Computed values

* Sn3SiGe4 (R3m): PBEsol average volume per atom 27 Å³/atom
* Ag2Au4In (Cm): vdW-DF2 average volume per atom 21 Å³/atom
* tetragonal Mg5S3Se2 (I-4m2, tetragonal): r2SCAN average volume per atom 24 Å³/atom
* Fr2Li3IBr4 (Cm): r2SCAN average volume per atom 34 Å³/atom
* orthorhombic ZrTiW2N2 (Amm2, orthorhombic): optPBE-vdW average volume per atom 13 Å³/atom
* tetragonal LaNiGa5 (P4/mmm, tetragonal): LDA average volume per atom 18 Å³/atom
* monoclinic Sn3SSe2 (C2/m, monoclinic): SOGGA average volume per atom 25 Å³/atom
* orthorhombic TaNb4Mo (Cmmm, orthorhombic), uniaxial strain ∥ [100]: +2%: r2SCAN average volume per atom 18 Å³/atom
* Ti2Fe3P2 (R3m): r2SCAN average volume per atom 12 Å³/atom
* monoclinic Cu3AsTe2Se2 (C2, monoclinic): MS1 average volume per atom 24 Å³/atom
* orthorhombic In2Al2GaP4As (Imm2, orthorhombic): r2SCAN+D3(BJ) average volume per atom 23 Å³/atom
* Si4GeSn3 (Pmm2), at 2 GPa: rev-vdW-DF2 average volume per atom 25 Å³/atom
* NbMo4 (Fmmm): r2SCAN average volume per atom 16 Å³/atom
* W2Ru (Cmmm): HSE06 average volume per atom 15 Å³/atom
* orthorhombic LiAl3 (Cmmm, orthorhombic): SCAN+rVV10 average volume per atom 16 Å³/atom
* orthorhombic BaYCuSe3 (Cmcm, orthorhombic): PBEsol0 average volume per atom 25 Å³/atom